Calculated properties

trigonal ordered Ga₀.₆₂₅In₀.₃₇₅N (P3m1) was studied in r2SCAN (remark: doubtful), where its direction-averaged optical dielectric constant equals 6.606 and its directionally averaged long-wavelength refractive index equals 2.570.
half-Heusler TaPtGa was studied in PBEsol (remark: doubtful), where its direction-averaged optical dielectric constant equals 20.65 and its directionally averaged long-wavelength refractive index equals 4.545.
Within r²SCAN+D3(BJ), ZrO2 (P42/nmc) is found to have a direction-averaged optical dielectric constant of 5.085, a directionally averaged long-wavelength refractive index of 2.255 and a birefringence (ne − no) of -0.124. In the lab, ZrO2 (P42/nmc) shows an electronic permittivity of 4.9 (tetragonal, orientation average). In the lab, ZrO2 (baddeleyite, P21/c) shows a size of the birefringence of 0.07 (greatest minus least index). In the lab, ZrO2 (tetragonal, P42/nmc) shows a refractive index of 2.05 (film, visible region, approximate).
orthorhombic YMoN₃ (Cmcm) was studied in PBEsol (remark: doubtful), where its direction-averaged optical dielectric constant equals 9.791 and its directionally averaged long-wavelength refractive index equals 3.129.
Within r²SCAN+D3(BJ)-ATM, tetragonal Sr₄Sb₂O (I4mm) (+1.2% (001) biaxial strain) is found to have a direction-averaged optical dielectric constant of 7.153 and a directionally averaged long-wavelength refractive index of 2.675.
orthorhombic ordered Mg₀.₄Cd₀.₆O (Imm2) was studied in r2SCAN (remark: doubtful), where its direction-averaged optical dielectric constant equals 4.345 and its directionally averaged long-wavelength refractive index equals 2.084.
Within PBEsol, monoclinic LiCu₂VSe₃S (Cm) (remark: doubtful) is found to have a direction-averaged optical dielectric constant of 6.468 and a directionally averaged long-wavelength refractive index of 2.543.
trigonal TiPd₂O₆ (P3̄1m) was studied in r2SCAN (remark: doubtful), where its direction-averaged optical dielectric constant equals 12.47 and its directionally averaged long-wavelength refractive index equals 3.531.
Within PBEsol, trigonal KRhS₂ (P3̄m1) (remark: doubtful) is found to have a direction-averaged optical dielectric constant of 9.891, a lattice contribution to the thermal conductivity normal to the c axis at 300 K of 19.09 W/(m K), a c-axis component of the lattice thermal conductivity tensor at 300 K of 4.266 W/(m K) and a directionally averaged long-wavelength refractive index of 3.145.
Within PBEsol, FrCsAgInCl6 (F-43m) (remark: doubtful) is found to have a direction-averaged optical dielectric constant of 4.053 and a directionally averaged long-wavelength refractive index of 2.013.
triclinic Ge₄S₅O₃ (P1) was studied in PBEsol, where its direction-averaged optical dielectric constant equals 5.101 and its directionally averaged long-wavelength refractive index equals 2.259.
Within r2SCAN, Sr4PbTe5 (I4/m) is found to have a direction-averaged optical dielectric constant of 6.885, a directionally averaged long-wavelength refractive index of 2.624 and a birefringence (ne − no) of 0.240.
Within PBEsol, orthorhombic Ba₅Sb₃P (Cmc2₁) (remark: doubtful) is found to have a direction-averaged optical dielectric constant of 11.82 and a directionally averaged long-wavelength refractive index of 3.439.
In2S3 (C2/m) (+1% biaxial strain in the (001) plane) was studied in r²SCAN+D3(BJ), where its direction-averaged optical dielectric constant equals 7.062 and its directionally averaged long-wavelength refractive index equals 2.657. As measured, In2S3 (β, I41/amd) has an electronic permittivity of 6.5 (300 K, n-type). As measured, In2S3 (γ, P-3m1) has a refractive index of 3.06 (300 K, As-doped).
Na2LiInBr6 (R3) was studied in r2SCAN, where its direction-averaged optical dielectric constant equals 2.991, its directionally averaged long-wavelength refractive index equals 1.730 and its birefringence (ne − no) equals -0.081.
CaZnSiTe4 (I-4) was studied in PBEsol, where its direction-averaged optical dielectric constant equals 8.091 and its directionally averaged long-wavelength refractive index equals 2.845.